According to DFT-PBEsol, the (11-20) surface of In2PSb (R-3m) (6.0 Å film) has an average DOS within approximately ±0.2 eV of the Fermi level of 0.672 states/eV per atom.

At the PBEsol+D3(BJ) level, Si2CGe (P3m1) shows an average DOS within approximately ±0.2 eV of the Fermi level of 0.239 states/eV per atom.

At the DFT (LDA) level, rutile-type iridium oxide shows an average DOS within approximately ±0.2 eV of the Fermi level of 0.454 states/eV per atom.

At the DFT-PBEsol level, the (100) surface of ZrTiSi2 (Pmn21) (3.7 Å film) shows an average DOS within approximately ±0.2 eV of the Fermi level of 0.733 states/eV per atom.